DFT results

## Zn+V co-substituted AlN in the zinc blende structure (cation site fractions: Zn 16.7%, V 8.33%), unstressed, disorder represented by a single Al$_{36}$Zn$_8$V$_4$N$_{48}$ quasirandom cell
HSE06 on r2SCAN+rVV10 geometries results
remark: not checked against measurements
valence-band maximum relative to that of the wurtzite phase, aligned at the anions: 0.34 eV
E$_{CBM}$ − E$_{CBM}$(wurtzite), aligned at the anions: -0.45 eV

## rock-salt GaN with 12.5% Ge substitution and 4.17% compensating cation vacancies (both per cation site), unstressed, disorder represented by a single Ga$_{40}$Ge$_6$N$_{48}$ quasirandom cell
HSE06 on r2SCAN+rVV10 geometries results
remark: not checked against measurements
valence-band maximum relative to that of the wurtzite phase, aligned at the anions: -0.90 eV
E$_{CBM}$ − E$_{CBM}$(wurtzite), aligned at the anions: -1.00 eV

## Mg+Ta co-substituted AlN in the zinc blende structure (cation site fractions: Mg 25%, Ta 12.5%), unstressed, disorder represented by a single Al$_{30}$Mg$_{12}$Ta$_6$N$_{48}$ quasirandom cell
HSE06 on r2SCAN+rVV10 geometries results
remark: not checked against measurements
valence-band maximum relative to that of the wurtzite phase, aligned at the anions: 0.10 eV
E$_{CBM}$ − E$_{CBM}$(wurtzite), aligned at the anions: -0.42 eV

## zincblende ZnO with 25% Mg cation substitution, unstressed, disorder represented by a single Zn$_{36}$Mg$_{12}$O$_{48}$ quasirandom cell
HSE06 on r2SCAN+rVV10 geometries results
remark: not checked against measurements
valence-band maximum relative to that of the wurtzite phase, aligned at the anions: -0.09 eV
E$_{CBM}$ − E$_{CBM}$(wurtzite), aligned at the anions: -0.07 eV

## AlN in the zinc blende structure with magnesium occupying 4.17% of the cation sites and oxygen 4.17% of the anion sites, unstressed, disorder represented by a single Al$_{46}$Mg$_2$N$_{46}$O$_2$ quasirandom cell
HSE06 on r2SCAN+rVV10 geometries results
remark: not checked against measurements
valence-band maximum relative to that of the wurtzite phase, aligned at the anions: -0.04 eV
E$_{CBM}$ − E$_{CBM}$(wurtzite), aligned at the anions: -1.03 eV

## zincblende ZnO with 16.7% Mg cation substitution, unstressed, disorder represented by a single Zn$_{40}$Mg$_8$O$_{48}$ quasirandom cell
HSE06 on r2SCAN+rVV10 geometries results
remark: not checked against measurements
valence-band maximum relative to that of the wurtzite phase, aligned at the anions: 0.03 eV
E$_{CBM}$ − E$_{CBM}$(wurtzite), aligned at the anions: -0.11 eV

## layered hexagonal (held flat) ZnO with uncompensated vacancies on 2.08% of the O sites, no applied stress or strain, modeled with a Zn$_{48}$O$_{47}$ cell
HSE06 on r2SCAN+rVV10 geometries results
remark: not checked against measurements
valence-band maximum relative to that of the wurtzite phase, aligned at the anions: 0.57 eV
E$_{CBM}$ − E$_{CBM}$(wurtzite), aligned at the anions: 0.13 eV

## rock salt AlN with Nd on 8.33% of the cation sites, stress-free, one quasi-random Al44Nd4N48 cell
HSE06 on r2SCAN+rVV10 geometries results
remark: not checked against measurements; 4f levels left out
valence-band maximum relative to that of the wurtzite phase, aligned at the anions: 0.57 eV
E$_{CBM}$ − E$_{CBM}$(wurtzite), aligned at the anions: -0.51 eV

## layer-ordered In-substituted AlN (layered hexagonal, no buckling allowed, 16.7 cation% In in total, all in alternate basal planes), no applied stress or strain, modeled with an Al$_{40}$In$_8$N$_{48}$ cell
HSE06 on r2SCAN+rVV10 geometries results
remark: not checked against measurements
valence-band maximum relative to that of the wurtzite phase, aligned at the anions: 0.82 eV
E$_{CBM}$ − E$_{CBM}$(wurtzite), aligned at the anions: 0.34 eV

## Ca+Hf co-substituted AlN in the zinc blende structure (cation site fractions: Ca 12.5%, Hf 12.5%), unstressed, disorder represented by a single Al$_{36}$Ca$_6$Hf$_6$N$_{48}$ quasirandom cell
HSE06 on r2SCAN+rVV10 geometries results
remark: not checked against measurements
valence-band maximum relative to that of the wurtzite phase, aligned at the anions: -0.30 eV
E$_{CBM}$ − E$_{CBM}$(wurtzite), aligned at the anions: -0.31 eV

## zincblende AlN with 25% In cation substitution, unstressed, disorder represented by a single Al$_{36}$In$_{12}$N$_{48}$ quasirandom cell
HSE06 on r2SCAN+rVV10 geometries results
remark: not checked against measurements
valence-band maximum relative to that of the wurtzite phase, aligned at the anions: -0.77 eV
E$_{CBM}$ − E$_{CBM}$(wurtzite), aligned at the anions: 0.08 eV

## Be+Si co-substituted AlN in the zinc blende structure (cation site fractions: Be 12.5%, Si 12.5%), unstressed, disorder represented by a single Al$_{36}$Be$_6$Si$_6$N$_{48}$ quasirandom cell
HSE06 on r2SCAN+rVV10 geometries results
remark: not checked against measurements
valence-band maximum relative to that of the wurtzite phase, aligned at the anions: -0.34 eV
E$_{CBM}$ − E$_{CBM}$(wurtzite), aligned at the anions: -1.34 eV